{"formula": "Cu-Al compound Cu₂Al", "case": "(001) thin film, about 8 Å thick ({0001} on the underlying hexagonal axes)", "xc": "PBEsol", "E_vac − EF [eV]": 4.8}
{"formula": "beryllium zinc telluride BeZn₇Te₈", "sg": "Amm2, No. 38", "case": "point defect Al_Zn (site 1 of 4), 1 in 14", "xc": "r2SCAN", "unit-cell edge length a [Å]": 8.658, "cell length b [Å]": 8.611, "unit-cell parameter c [Å]": 12.05, "average of the 4 shortest interatomic distances from the doping site [Å]": 2.669, "relative variation of the volume per atom [%]": 1.064}